crystal & symmetry & case & functional & remark & p contribution to the site's PAW-sphere spin magnetisation [electrons] \\
\hline
α-Al2O3 & R-3c & C on Al's site next to F on O's site, charge +3, spin 1/2, about C1 symmetry, nucleus: O with 3 Al at 1.80 to 1.85 Å, 2.65 Å from the atom with the most spin & HSE06 & - & 0.025 \\
m-HfO$_2$ & - & O-site S next to the Cu interstitial, charge 0, spin 1/2, on the O site with 3 Hf at a mean 2.08 Å, about C1 symmetry, nucleus: O with 1 Cu at 1.98 Å and 3 Hf at 2.10 to 2.18 Å, 1.98 Å from the atom with the most spin & HSE06 & this charge is never the stable one & 0.042 \\
wurtzite AlN & P63mc & Ge on Al's site next to Zn on Al's site, charge +1, spin 1/2, about C1 symmetry, nucleus: N with 3 Al at 1.85 to 1.89 Å and 1 Zn at 1.95 Å, 3.29 Å from the atom with the most spin & HSE06 & - & 0.048 \\
wurtzite GaN & - & Ga-site Sn next to the F interstitial, charge +1, spin 1/2, about C1 symmetry, nucleus: N with 4 Ga at 1.93 to 1.96 Å, 2.74 Å from the atom with the most spin & HSE06 & - & 0.057 \\